## gaseous AsH2(OEt), name: ethoxyarsine
ωB97M-V//ωB97X-D3(BJ) results
remark: the ion is at best metastable
As 4p component of the MO hosting the attached electron after geometry relaxation of the anion: 67 %
O 2p component of the MO hosting the attached electron after geometry relaxation of the anion: 18 %
weight of the relaxed anion's excess-electron orbital outside the span of the occupied free-atom shells: 8 %
r_rms of the extra electron's orbital in the relaxed anion: 2.2 Å

## gaseous AsH2(OH), name: hydroxyarsine
ωB97M-V//ωB97X-D3(BJ) results
remark: more diffuse functions might bind the anion more; the ion is at best metastable
As 4p component of the MO hosting the attached electron after geometry relaxation of the anion: 63 %
O 2p component of the MO hosting the attached electron after geometry relaxation of the anion: 17 %
weight of the relaxed anion's excess-electron orbital outside the span of the occupied free-atom shells: 15 %
r_rms of the extra electron's orbital in the relaxed anion: 2.5 Å

## gaseous As(vinyl)2, name: divinylarsenic
ωB97M-V//ωB97X-D3(BJ) results
As 4p component of the MO hosting the attached electron after geometry relaxation of the anion: 69 %
C 2p component of the MO hosting the attached electron after geometry relaxation of the anion: 30 %
r_rms of the extra electron's orbital in the relaxed anion: 2.2 Å

## gaseous As(OH), name: hydroxoarsenic
ωB97M-V//ωB97X-D3(BJ) results
As 4p component of the MO hosting the attached electron after geometry relaxation of the anion: 94 %
r_rms of the extra electron's orbital in the relaxed anion: 1.8 Å

## gaseous AsF2, name: arsenic difluoride
ωB97M-V//ωB97X-D3(BJ) results
As 4p component of the MO hosting the attached electron after geometry relaxation of the anion: 88 %
F 2p component of the MO hosting the attached electron after geometry relaxation of the anion: 10 %
r_rms of the extra electron's orbital in the relaxed anion: 1.7 Å

## gaseous AsI2, name: arsenic diiodide
ωB97M-V//ωB97X-D3(BJ) results
remark: a ground state's spin is unsure
As 4p component of the MO hosting the attached electron after geometry relaxation of the anion: 83 %
I 5p component of the MO hosting the attached electron after geometry relaxation of the anion: 15 %
r_rms of the extra electron's orbital in the relaxed anion: 2.0 Å

## gaseous AsH2Cl, name: chloroarsine
ωB97M-V//ωB97X-D3(BJ) results
As 4p component of the MO hosting the attached electron after geometry relaxation of the anion: 70 %
Cl 3p component of the MO hosting the attached electron after geometry relaxation of the anion: 26 %
r_rms of the extra electron's orbital in the relaxed anion: 2.1 Å

## gaseous AsHI, name: hydridoiodoarsenic
ωB97M-V//ωB97X-D3(BJ) results
As 4p component of the MO hosting the attached electron after geometry relaxation of the anion: 91 %
I 5p component of the MO hosting the attached electron after geometry relaxation of the anion: 8 %
r_rms of the extra electron's orbital in the relaxed anion: 1.9 Å

## gaseous AsH2(OMe), name: methoxyarsine
ωB97M-V//ωB97X-D3(BJ) results
remark: the ion is at best metastable
As 4p component of the MO hosting the attached electron after geometry relaxation of the anion: 67 %
O 2p component of the MO hosting the attached electron after geometry relaxation of the anion: 17 %
weight of the relaxed anion's excess-electron orbital outside the span of the occupied free-atom shells: 9 %
r_rms of the extra electron's orbital in the relaxed anion: 2.2 Å